DFT results

When WRu2Al (P4/mmm) is calculated with DFT (PBEsol), the computed band gap is 0.0 eV.
We ran hybrid DFT (HSE06) on a (10-10)-oriented surface of ordered Pb2CdSe2.5Te0.5 (P-3m1) (11.0 Å film) and found that its computed band gap is 1.3 eV.
When SrThBr6 (Pmma) is calculated with r²SCAN+D3(BJ), the harmonic mean of the directional hole effective masses is 1.381 m_0.
When the (101) surface of W4Ir5Zn (P4/mmm) (11.0 Å film) is calculated with BEEF-vdW (remark: doubtful: it includes the strain energy of another functional's geometry), the specific surface energy is 3.2 J m⁻².
When a neutral Te vacancy (6-fold site) in BaCaMgTe3 (Cmcm) (36-atom cell) is calculated with hybrid DFT (HSE06), the average displacement of first-nearest-neighbor atoms away from the defect site is -0.086 Å and the displacement d_max of the most displaced host atom is 0.437 Å.
When Hg_Zn in Y2ZnO4 (C2/m) (1 in 4) is calculated with hybrid DFT (HSE06), the computed maximum bandgap in the neighbourhood of the Fermi energy is 4.309 eV and the computed electronic gap between occupied and empty levels is 4.309 eV.
We ran rVV10 on Cu_Ni in MgNiSi (Pnma) (1 in 8) and found that its mean density of states in a window of roughly ±0.4 eV centred on EF is 0.371 states/eV per atom.
When a (110)-oriented surface of Al2SiTe (I-42d) (14.7 Å film) is calculated with r²SCAN+SOC, the ionization potential (IP) is 5.1 eV.
When neutral O_i in ordered Sn0.375Si0.625 (Pm) (32-atom cell, Sn-rich) is calculated with DFT (r2SCAN), the E_f is -2.9 eV.
We ran DFT (PBEsol) on Li substituting for Hg in HgZn2S3 (P21) (1 in 4) and found that its ΔE_sub is -1.2 eV.
When a neutral Zn vacancy (8-fold site) in La2Au3Zn6 (P31m) (33-atom cell, from the pure elements) is calculated with r²SCAN+D4, the E_f is 0.9 eV.
We ran AM05 on N substituting for C in Ti4In2CO (P-3m1) (1 in 4) and found that its mean density of states in a window of roughly ±0.4 eV centred on EF is 0.581 states/eV per atom.